Simulation summary

initially bare anatase TiO2(101), after replacing 2.6 O per nm² by S, 1.16 nm² cell
functional: r2SCAN+rVV10
remark: from a provisional projection
baseline mean ICOHP per surviving Ti–O back bond, prior to modification, surface Ti that goes on to bond 1 added S: -4.08 eV
mean ICOHP per intact Ti–O back bond in the modified surface, surface Ti carrying 1 added S: -4.20 eV

initially clean monoclinic ZrO₂(-111) with 10.5 HBr per nm² adsorbed, 1.33 nm² cell
functional: r2SCAN+rVV10
remark: a rebuilt layer, which a real surface needn't reach; from a provisional projection
baseline mean ICOHP per surviving Zr–O back bond, prior to modification, surface Zr that goes on to bond 1 added Br: -4.35 eV
mean ICOHP per intact Zr–O back bond in the modified surface, surface Zr carrying 1 added Br: -4.13 eV

initially bare wurtzite ZnO(10-10) in which 4.5 O per nm² have been substituted by S, 1.34 nm² cell
functional: r2SCAN+rVV10
remark: from a provisional projection
baseline mean ICOHP per surviving Zn–O back bond, prior to modification, surface Zn that goes on to bond 1 added S: -2.08 eV
mean ICOHP per intact Zn–O back bond in the modified surface, surface Zn carrying 1 added S: -2.04 eV

hydroxylated bixbyite Y2O3(111), with 3.1 bridging OH per nm², after replacing 3.1 OH per nm² by Cl, 1.94 nm² cell
functional: r2SCAN+rVV10
remark: from a provisional projection
baseline mean ICOHP per surviving Y–O back bond, prior to modification, surface Y that goes on to bond 1 added Cl: -3.65 eV
mean ICOHP per intact Y–O back bond in the modified surface, surface Y carrying 1 added Cl: -3.70 eV